Simulation summary

HSE06 run on MgLu3O (Pm-3m) finished: calculated energy band gap = 0.00 eV
PBEsol0 run on F6 Mo1 Sb1 (R-3, No. 148) (remark: doubtful: it relaxed to a cell whose proportions differ from the given one's by over 8%) finished: calculated energy band gap = 4.23 eV
HSE12+SOC run on Hg2 S2 Te3 Zn3 (Imm2, No. 44), ε = +2% along [100], all other strain components zero finished: calculated energy band gap = 0.82 eV
HSE06 run on Ga3AlPN3 (Pm) finished: calculated energy band gap = 0.75 eV
HSE06 run on Ga1 Pd1 Pt1 Ti1 (F-43m, No. 216), fixed TiPdNiGa cell finished: calculated energy band gap = 0.00 eV
DD-PBE0 run on Cs1 H2 N1 (Cm, No. 8), (100) in-plane biaxial strain of -1% finished: calculated energy band gap = 4.90 eV
HSE06 run on Ba1 Mg1 O1 Po1 (P63mc, No. 186), +3% biaxial (0001) strain at constant perpendicular cell length finished: calculated energy band gap = 2.48 eV
MS0 run on Y3GaAlSb5 (R3m) finished: calculated energy band gap = 0.40 eV